DFT results

## C8H8N18O8 in P-1, -1% biaxial strain in the (001) plane
r2SCAN+D4 results
harmonic average of the effective mass of holes over crystal directions: 5.017 m₀